diffusion of the interstitial O along the coincidence interface of NiAl(110) with Ru(0001), matched at 8:15 surface cells, rotated by 30°, Ru strained by -0.2% and -2.2% by DFT (PBEsol) (remark: the same calculation in r2SCAN missed its lab check; an idealized interface) -> segregation energy from the same defect in bulk NiAl (negative if bound) -0.68 eV
bare Ir(111) surface, ordered monolayer of the alkyne C6H10 (R-C≡CH → RCC* + ½ H2, R = butyl), molecular coverage 5.24 nm⁻², 1 per periodic cell by rev-vdW-DF2 (remark: not checked against measurements) -> work function of the uncoated surface 5.79 eV
4H-silicon carbide, complex formed by a substitutional aluminum impurity at the silicon site and a silicon antisite on the carbon site, 4H polytype, charge 0, spin 1/2, on the quasi-cubic site of C and the quasi-cubic site of Si, about C3v symmetry, nucleus: Al with 3 C at 1.93 Å and 1 Si at 2.36 Å, part of the defect, 2.36 Å from the atom with the most spin by HSE06 hybrid DFT (remark: the isotropic part lacks core polarization) -> principal ²⁷Al hyperfine value (smallest in size) 14.8 MHz, principal ²⁷Al hyperfine value (middle in size) -39.4 MHz, principal ²⁷Al hyperfine value (largest in size) -39.4 MHz
monoclinic hafnium oxide (space group P2₁/c), complex formed by a substitutional tungsten impurity at the hafnium site and a vacant oxygen site, charge +2, spin 1, on the O site with 3 Hf at a mean 2.08 Å, about C1 symmetry, nucleus: W with 6 O at 1.93 to 2.23 Å, part of the defect and with the most spin by HSE06 hybrid DFT (remark: transition-metal guests' couplings missed their lab check; much of the isotropic part may be the PAW potential's error; the PAW potential made test molecules' isotropic parts too large; the orbital term is left out, and may be large; the isotropic part lacks core polarization; in a test radical the isotropic part was over 25% off the all-electron value) -> isotropic ¹⁸³W hyperfine coupling a -55.8 MHz